{"formula": "CsCl-type LaTl", "sg": "Pm-3m", "xc": "phonons alone in r²SCAN, at 300 K", "electron mean free path λ at 300 K (r2SCAN) [nm]": 6.2}
{"formula": "L12 ScPt3", "sg": "Pm-3m", "xc": "phonons alone in r²SCAN, at 300 K", "electron mean free path λ at 300 K (r2SCAN) [nm]": 8.8}
{"formula": "V2SnC MAX phase", "xc": "phonons alone in r²SCAN, at 300 K", "electron mean free path λ at 300 K (r2SCAN) [nm]": 4.6}
{"formula": "cubic LiNiZnSi", "sg": "F-43m", "xc": "phonons alone in r²SCAN, at 300 K", "electron mean free path λ at 300 K (r2SCAN) [nm]": 12.4}
{"formula": "cubic CaNiH3", "sg": "Pm-3m", "xc": "phonons alone in r²SCAN, at 300 K", "electron mean free path λ at 300 K (r2SCAN) [nm]": 57.9}
{"formula": "hexagonal K3Ba2Cu2", "sg": "P-6m2", "xc": "phonons alone in r²SCAN, at 300 K", "electron mean free path λ at 300 K (r2SCAN) [nm]": 16.8}
{"formula": "ScCoAl4Si", "sg": "P4/mmm", "xc": "phonons alone in r²SCAN, at 300 K", "electron mean free path λ at 300 K (r2SCAN) [nm]": 14.4}
{"formula": "tetragonal RaAl4", "sg": "I4/mmm", "xc": "phonons alone in r²SCAN, at 300 K", "electron mean free path λ at 300 K (r2SCAN) [nm]": 12.0}